Computed values

Q: What does HSE06 give for a (001)-oriented rock salt CdO surface (9.4 Å film)?
A: The calculated minimum direct energy gap is 2.382 eV.
In the lab, bulk CdO (Fm-3m) shows a smallest direct gap of 2.2 eV.

Q: What does PET-MAD-S 1.6 (machine-learned potential) give for monoclinic Al2AsGa2NP2 [Pm, No. 6]?
A: The atomic volume is 18.5 A^3/atom.

Q: What does r2SCAN give for tetragonal Ba2OS5Ti2 [I4/mmm, No. 139]?
A: The heat of formation is -2.12 eV atom⁻¹.

Task: estimate the PBE result for a (001)-oriented monoclinic GeNi2Si surface [P21, No. 4] (14.1 Å film).
Answer: DOS within ~0.2 eV of EF 0.466 states/eV per atom

Task: estimate the LDA result for barium substituting for cesium (BaCs) in tetragonal CsO2 (1 in 8) (remark: doubtful: it includes the strain energy of another functional's geometry).
Answer: substitution energy E_sub -3.48 eV

Task: estimate the PBEsol result for monoclinic AlGaIn4N6 [Cm, No. 8].
Answer: average electron effective mass 0.08 m_0

Task: estimate the PBEsol result for a (100)-oriented orthorhombic MgO4Zn3 surface [Imm2, No. 44] (5.2 Å film).
Answer: average nearest-neighbor distance 1.934 Å, z_max − z_min of the slab's atomic positions 3.526 Å and shortest nearest-neighbor distance 1.882 Å

Q: What does MACE-MPA-0+D3(BJ) (machine-learned potential) give for a neutral missing oxygen atom (VO) (site 3 of 4) in tetragonal BaO6SrTi2 [P4mm, No. 99] (30-atom cell, from the pure elements)?
A: The E_form is 5.23 eV.

Q: What does PBEsol give for a neutral missing antimony atom (VSb) in rhombohedral BiLa2Sb [R-3m, No. 166] (28-atom cell)?
A: The DOS within ~0.4 eV of EF is 0.340 states/eV per atom.

Q: What does HSE06@PBE give for a (001)-oriented scheelite-type NaO4Re surface (5.8 Å film)?
A: The calculated band-gap energy is 5.41 eV.

Q: What does r²SCAN+rVV10 give for monoclinic C2CaGa2 [P2/m, No. 10]?
A: The DOS within ~0.2 eV of EF is 0.307 states/eV per atom.

Q: What does AM05 give for orthorhombic O4SiTi [Cmmm, No. 65] (remark: doubtful)?
A: The ⟨ε∞⟩ is 5.836 and the n∞ (orientational average) is 2.416.

Task: estimate the LDA result for a (010)-oriented orthorhombic Cd2O4Si surface [Pbam, No. 55] (9.7 Å film).
Answer: ionisation energy 5.54 eV

Q: What does PBE give for the (100) surface of CoMoGe2 [P21] (9.6 Å film) (remark: doubtful: it includes the strain energy of another functional's geometry)?
A: The surface formation energy is 1.65 J m-2.

Task: estimate the PBEsol result for cubic Cd3MgO4 [Pm-3m, No. 221].
Answer: ρ 7.136 g/cc, average nearest-neighbor distance 2.313 Å, lattice parameter a 4.626 Å, average bond length from Mg to its 6 closest atoms 2.313 Å and average bond length from Cd to its 6 closest atoms 2.313 Å

Q: What does PBE give for a neutral missing oxygen atom (Va_{O}) (site 1 of 3) in monoclinic O8Ti3V [C2/m, No. 12] (36-atom cell, from the pure elements) (remark: doubtful: it includes the strain energy of another functional's geometry)?
A: The E_form is 4.25 eV.